Computed values

When a near-interface oxygen interstitial in a-HfO$_2$/ML-WS$_2$ (0.1 Å into the monolayer WS2 from interface 1, bonded to 1 S at charge 0, bonded to 1 H + 1 Hf at charge -2, Fermi level at the VBM of monolayer WS2, against O2 molecules) is calculated with HSE06+D3(BJ) (remark: one site in one model; not checked against measurements), the E$_{form}$(q = 0) is -0.70 eV and the E$_{form}$(q = -1) is 1.26 eV.

We ran r2SCAN with semicore states on a Ga atom (bonded to 4 O at 1.81 to 1.97 Å) in non-crystalline Ga-Zn oxide of metal composition Ga:Zn = 1:2 (defect-free, quenched sample 3) (remark: such values missed their lab check; a learned potential made the glass) and found that its ⁷¹Ga QCC (C_Q) is 27.9 MHz.

We ran HSE on $\mathrm{Sc_{Hf}}$–$\mathrm{Zr_{Hf}}$ in polar orthorhombic HfO$_2$ (Pca2$_1$, no. 29) (charge 0, spin 1/2, about C1 symmetry, nucleus: Hf with 7 O at 2.02 to 2.25 Å, 2.25 Å from the atom with the most spin) (remark: the electron may be partly the host's own; the isotropic part lacks core polarization) and found that its ¹⁷⁷Hf principal hyperfine coupling constant (smallest in magnitude) is -13.7 MHz, its principal component of A(¹⁷⁷Hf) with the second-largest magnitude is -14.8 MHz and its ¹⁷⁷Hf principal hyperfine coupling constant (largest in magnitude) is -16.4 MHz.

When $\mathrm{S_{C}}$–$\mathrm{V_{C}}$ in 4H-SiC (P6$_3$mc, no. 186) (on the hexagonal site of C and the hexagonal site of C, net spin 1 μB at charge +1 and 0 μB at charge 0) is calculated with DD-r2SCAN (remark: such barriers missed their lab check, and real ones can be far lower), the classical barrier for electron capture at charge state +1 (configuration-coordinate diagram) is 0.80 eV, the Marcus barrier height for electron trapping at the defect with charge +1 is 0.55 eV, the classical hole trapping barrier from configuration-coordinate potential energy curves, defect charge 0 before capture is 2.00 eV and the activation barrier for capture of a hole at charge 0, Marcus model is 0.68 eV.

We ran LAK on r2SCAN geometries on an O atom (bonded to 3 In and 1 Zn; 3.28 Å from the defect) at an O vacancy holding one H (charge +1; as H on metal; the missing O was bonded to 2 In and 2 Zn; nearest metals Zn at 1.8 Å, In at 2.2 Å, In at 2.2 Å, Zn at 2.9 Å and Zn at 3.5 Å) in a-In–Ga–Zn–O with cation ratio In:Ga:Zn = 5:1:3 (remark: such values missed their lab check; a learned potential made the glass) and found that its ¹⁷O NMR quadrupolar coupling parameter C_Q is 2.87 MHz.

When the aqueous Ti(OH)$_3$-OTi(OH)$_3$ + OH⁻ reaction (Ti–O cleavage, TiO$_2$ cluster model) (2 further explicit waters, etchant at 1 mol/L, hydrolysis) is calculated with PBE0-D3(BJ)/SMD//B3LYP-D4 (remark: this method missed its lab check; the metal has fewer neighbors than in many solids, so may react far more easily than its film; the metal may hold too few waters; ωB97M-V's barriers on metals are below measured ones; forms with a further bridge, which can be much lower, were left out), the ΔG‡(25 °C, largest rise from reactants or any earlier minimum) is 44.0 kJ/mol and the log10 of the Eyring rate constant per bond (s⁻¹) at 25 °C and 1 M etchant is 5.1.

When a Ga atom (bonded to 5 O at 1.85 to 2.06 Å) in non-crystalline Ga-Zn oxide of metal composition Ga:Zn = 5:1 (defect-free, quenched sample 3) is calculated with LAK on r2SCAN geometries (remark: such values missed their lab check; a learned potential made the glass; the sign means little, as η is near 1), the ⁷¹Ga QCC (C_Q) is -13.5 MHz.

We ran r²SCAN on $\mathrm{Sc_{Zr}}$–$\mathrm{Si_{Zr}}$ in monoclinic ZrO$_2$ (in its lowest form at each charge) (remark: not checked against measurements) and found that its lowest principal value of the defect elastic dipole, q = -1, Fermi energy at the valence-band maximum (expansion positive) is -7.9 eV, its middle principal elastic dipole moment at charge -1, Fermi level at VBM (sign convention: positive expands the crystal) is 1.8 eV and its largest principal value of the elastic dipole tensor in charge state -1 with the Fermi level at the VBM (positive for lattice expansion) is 8.1 eV.

We ran binary-encounter-Bethe (BEB) theory on G0W0 levels//ωB97X-D3(BJ) on gaseous AlMe2I (name: iododimethylaluminium) (remark: this method missed its lab check) and found that its maximum total EI cross section is 15.2 Å².

We ran r²SCAN on vacancy-mediated migration of Rh in W (Pm-3n, no. 223) (on W's site, paired with a vacancy of W) and found that its Bader charge on Rh at the saddle point is -0.89 e, its μ(Rh) at the transition state is 0 μB, its transition-state relaxation volume is -8.1 Å^3 and its minimum Rh-W distance at the transition state is 2.51 Å.

We ran r2SCAN+rVV10 on the $\mathrm{Na_{Mo}}$ defect in 2H-MoTe$_2$ (remark: this charge state isn't settled) and found that its Na–Te nearest-neighbour bond length for charge 0 is 2.86 Å, its off-center displacement of Na (charge state 0) is 0.37 Å, its Na–Te nearest-neighbour bond length for charge -1 is 2.85 Å, its off-center displacement of Na (charge state -1) is 0.15 Å, its Na–Te nearest-neighbour bond length for charge -3 is 2.87 Å and its off-center displacement of Na (charge state -3) is 0.08 Å.

We ran LDA on P21/c Hf$_{0.75}$Zr$_{0.25}$O$_2$ with 3.12% of the cations replaced by Ge (stress-free, one quasi-random Hf23Zr8GeO64 cell) and found that its mean static k value at fixed strain is 18.0, its lowest principal static dielectric constant at constant strain is 14.9, its intermediate principal value of the clamped static dielectric tensor is 18.6 and its largest principal static dielectric constant at fixed strain is 20.7.